With a calculation of effective masses (r2SCAN on HSE06's structure, without spin-orbit coupling), we obtain for AlGeNNa2O3 (Pmn2_1) an abs(Ec↑ − Ec↓) of 0.00 eV, an energy of the next band above the CBM at the same k-point, relative to the CBM of 3.05 eV, a minimum energy spacing between the highest and second-highest valence bands near the band edge of 0.00 eV, a smallest principal effective mass of holes of 1.07 m_0, a largest principal effective mass of holes of 24.23 m_0 and an energy separation between the VBM and the opposite-spin valence band edge of 0.00 eV.